First-principles data

When BBB/Mo(321) is calculated with rev-vdW-DF2, the shortest adsorbate-to-substrate B–Mo bond distance is 2.18 Å and the maximum B-B bond length within the adsorbate is 1.67 Å.